First-principles data

ferroelectric Pca2_1 HfO2(001) film sandwiched between Ti-terminated TiN(111) electrodes under short-circuit conditions, 8 cation planes thick, rock-salt TiN strained to fit the film, abrupt single-domain model, polarization counted from cubic fluorite, with 1/2 O removed and 1/2 F added for each outermost cation at its top interface, polarized toward the top interface / TASK on r2SCAN+rVV10 geometries (remark: not checked against measurements) / out-of-plane electric field E_film (negative if opposed to the polarization P): -1.1 MV/cm
short-circuited Co(0001)/wurtzite Al0.86Sc0.14N(0001)/Co(0001) capacitor, ordered-alloy slab of 8 cation planes, minority cations forming zigzag chains, hcp Co strained to be commensurate with the slab, abrupt single-domain approximation / r2SCAN+rVV10 (remark: not checked against measurements; an electrode reconstructed) / out-of-plane electric field E_film (negative if opposed to the polarization P): 1.1 MV/cm
a shorted capacitor of wurtzite Al0.67Sc0.33N (0001) between Mo(110) electrodes, 8 cation planes thick, ordered alloy with zigzag chains of the rarer cation, bcc Mo strained to fit the film, abrupt single-domain model, with Al in place of the metal of the electrode's first plane at its top interface, polarized toward the top interface / RPBE on r2SCAN+rVV10 geometries (remark: not checked against measurements; an electrode reconstructed) / out-of-plane electric field E_film (negative if opposed to the polarization P): 1.7 MV/cm
T-phase (P4mm) BaTiO3 (001) layer between two grounded Pt (001) contacts, BaO-terminated, 25 cation planes, fcc-Pt electrodes strained to the film, abrupt single domain / PBEsol on r2SCAN+rVV10 geometries (remark: not checked against measurements) / out-of-plane electric field E_film (negative if opposed to the polarization P): 0.9 MV/cm
a shorted capacitor of polar (Pca21) Hf0.5Zr0.5O2 (001) between O-ended IrO2(100) electrodes, 8 cation planes thick, ordered alloy, rutile IrO2 strained to fit the film, abrupt single-domain model, polarization counted from cubic fluorite, with 1/2 O removed and 1/2 F added for each outermost cation at its top interface, polarized away from the top interface / TASK on r2SCAN+rVV10 geometries (remark: not checked against measurements) / out-of-plane electric field E_film (negative if opposed to the polarization P): -7.7 MV/cm
T-phase (P4mm) PbZr0.5Ti0.5O3 (001) layer between two grounded Pd (001) contacts, 16 cation planes thick, ending in (Zr,Ti)O2 below and PbO above, ordered alloy, fcc Pd strained to fit the film, single domain, polarized toward the top interface / LDA on r2SCAN+rVV10 geometries (remark: not checked against measurements; sensitive to the k-mesh; sensitive to spin) / out-of-plane electric field E_film (negative if opposed to the polarization P): 0.8 MV/cm
short-circuited capacitor of tetragonal P4mm KNbO3(001) with Ru-terminated RuAl(001) electrodes, 16 cation planes, NbO2/KO terminated (bottom/top), CsCl-type RuAl electrodes strained to the film, abrupt monodomain model, P pointing away from the top interface / TASK on r2SCAN+rVV10 geometries (remark: not checked against measurements; the electrode is strained by up to 5.8%; sensitive to the k-mesh; carriers spilled into the film in r2SCAN+rVV10, so barriers and fields reflect a pinned band edge, not the interface) / out-of-plane electric field E_film (negative if opposed to the polarization P): -2.0 MV/cm
ferroelectric o-phase (Pca21) ZrO2 (001) layer between two grounded Nb (110) contacts, single-domain ferroelectric 8 cation planes thick, misfit taken up by straining bcc Nb, abrupt interfaces, taking P = 0 for cubic fluorite / RPBE on r2SCAN+rVV10 geometries (remark: not checked against measurements) / out-of-plane electric field E_film (negative if opposed to the polarization P): -1.0 MV/cm
Pca2_1 Hf0.5Zr0.5O2(111) ferroelectric capacitor with Pt(111) electrodes under short-circuit boundary conditions, 6 cation planes thick, ordered alloy, fcc Pt strained to fit the film, abrupt single-domain model, polarization counted from cubic fluorite, with La in place of all the outermost cations and 1/2 O removed for each outermost cation at its top interface, polarized toward the top interface / PBEsol on r2SCAN+rVV10 geometries (remark: not checked against measurements; an electrode reconstructed) / out-of-plane electric field E_film (negative if opposed to the polarization P): 3.5 MV/cm
a shorted capacitor of polar (Pca21) ZrO2 (001) between N-ended TiN(111) electrodes, 8 cation planes thick, rock-salt TiN strained to fit the film, abrupt single-domain model, polarization counted from cubic fluorite / TASK on r2SCAN+rVV10 geometries (remark: not checked against measurements; an electrode reconstructed) / out-of-plane electric field E_film (negative if opposed to the polarization P): 9.7 MV/cm
a shorted capacitor of polar (Pca21) Hf0.5Zr0.5O2 (001) between N-ended TiN(111) electrodes, 8 cation planes thick, ordered alloy, rock-salt TiN strained to fit the film, abrupt single-domain model, polarization counted from cubic fluorite, with 1 O removed for each outermost cation at its top interface, polarized away from the top interface / RPBE on r2SCAN+rVV10 geometries (remark: not checked against measurements) / out-of-plane electric field E_film (negative if opposed to the polarization P): 11.6 MV/cm
short-circuited ZrN(111)/wz-Zn0.67Mg0.33O(0001)/ZrN(111) heterostructure with each electrode terminated by its N plane, 8-cation-layer film, minority cations ordered in zigzag chains, NaCl-type ZrN electrodes strained to the film's lattice, monodomain, sharp interfaces / LDA on r2SCAN+rVV10 geometries (remark: not checked against measurements; an electrode reconstructed; a band edge is near the Fermi level in r2SCAN+rVV10, so carriers may spill into the film) / out-of-plane electric field E_film (negative if opposed to the polarization P): -3.2 MV/cm